Compound & Symmetry & Theory & Compression modulus [GPa] \\
\hline
Ta4NiPt & I422, #97 & r2SCAN & 241 \\
IrRh2Zn & I4/mmm, #139 & PET-OMAD-S (machine-learned potential) & 245 \\
Au8SiGeO8 & P-4, #81 & PBEsol & 87 \\
SrAlGaS4 & I222, #23 & PET-OMat-S (machine-learned potential) & 36 \\
FePtCu2 & I-4m2 & SevenNet-0 (machine-learned potential) & 156 \\
ZrRhAg2 & I4/mmm, #139 & SG4 & 162 \\
CdHgSSe & P3m1 & PET-OMAD-S (machine-learned potential) & 54 \\
Mg2Pd2Ga3 & C2/m, #12 & MACE-MPA-0 (machine-learned potential) & 76 \\
La2PtN2 & I4/mmm, #139 & PBEsol & 130 \\
Sc2FeAl4Ge2 & I4/mmm, #139 & PET-OMat-S (machine-learned potential) & 91 \\
Pd5Ag4 & I4/mmm, #139 & EAM (force field) & 146 \\
YLu5Al2N2 & I4/mmm, #139 & MACE-MPA-0 (machine-learned potential) & 94 \\